Crystal & Symmetry & Method & Result \\
\hline
Ho2NiAs2 & P63/mmc & r2SCAN meta-GGA & average Bader volume per Ho atom 16.0 Å³; average Bader volume per Ni atom 15.0 Å³; average Bader volume per As atom 27.0 Å³ \\
monoclinic Ga$_7$Ta$_3$ & C2/m & r2SCAN meta-GGA & average Bader volume per Ta atom 16.4 Å³; average Bader volume per Ga atom 15.6 Å³ \\
CsNaPbO3 & Cmcm & r2SCAN meta-GGA & average Bader volume per Cs atom 33.6 Å³; average Bader volume per Na atom 8.7 Å³; average Bader volume per Pb atom 16.0 Å³; average Bader volume per O atom 17.4 Å³ \\
orthorhombic Sc$_4$CaTe$_6$ & Cmcm & r2SCAN+rVV10 & average Bader volume per Ca atom 14.9 Å³; average Bader volume per Sc atom 12.2 Å³; average Bader volume per Te atom 40.3 Å³ \\
orthorhombic AgRb$_2$BrCl$_3$ & Amm2 & r2SCAN+rVV10 & average Bader volume per Rb atom 27.2 Å³; average Bader volume per Ag atom 22.9 Å³; average Bader volume per Br atom 39.2 Å³; average Bader volume per Cl atom 33.1 Å³ \\
tetragonal PuCaLi$_2$S$_4$ & I-4m2 & r2SCAN meta-GGA & average Bader volume per Li atom 4.1 Å³; average Bader volume per Ca atom 12.6 Å³; average Bader volume per Pu atom 18.7 Å³; average Bader volume per S atom 32.0 Å³ \\
tetragonal RuMn$_2$Ti$_3$ & P4/mmm & r2SCAN meta-GGA & average Bader volume per Ti atom 10.1 Å³; average Bader volume per Mn atom 16.9 Å³; average Bader volume per Ru atom 20.1 Å³ \\
CsAgUSe3 & Cmcm & r2SCAN+rVV10 & average Bader volume per Cs atom 37.0 Å³; average Bader volume per Ag atom 20.7 Å³; average Bader volume per U atom 20.7 Å³; average Bader volume per Se atom 34.0 Å³ \\
LiIn5O8 & F-43m & r2SCAN meta-GGA & average Bader volume per Li atom 3.5 Å³; average Bader volume per In atom 12.4 Å³; average Bader volume per O atom 14.9 Å³ \\
hexagonal Sn$_2$MnHf$_6$ & P-62m & r2SCAN meta-GGA & average Bader volume per Hf atom 18.1 Å³; average Bader volume per Mn atom 22.0 Å³; average Bader volume per Sn atom 29.7 Å³ \\
trigonal NiHgSrF$_6$ & P-31c & r2SCAN+U & average Bader volume per Sr atom 17.8 Å³; average Bader volume per Hg atom 18.9 Å³; average Bader volume per Ni atom 8.7 Å³; average Bader volume per F atom 15.7 Å³ \\
rhombohedral CuNi$_3$Mg$_2$ & R-3m & r2SCAN meta-GGA & average Bader volume per Mg atom 5.7 Å³; average Bader volume per Ni atom 16.9 Å³; average Bader volume per Cu atom 16.2 Å³ \\